DFT results

formula, system, functional, mean bond length from In to the ligand's O on N [Å], mean bond length from In to water [Å], number of hydrogen bonds donated to the outer waters, number of hydrogen bonds accepted from the outer waters
aqueous [In(NH2OH)(H2O)5]³⁺, "octahedral, singlet, ligand bound by 1 O on N, protonated at amine N; ligand, in any protonation state: hydroxylamine", B3LYP-D4/C-PCM with 12 explicit outer waters, 2.139, 2.207, 12, 2